| formula | functional | minimum interfacial distance [angstrom] | interfacial dipole shift [eV] |
|---|---|---|---|
| P63/mmc Tc(10-10) on P-1 HfZrO4(110) [baddeleyite (110)] | r²SCAN+rVV10 | 2.05 | 1.24 |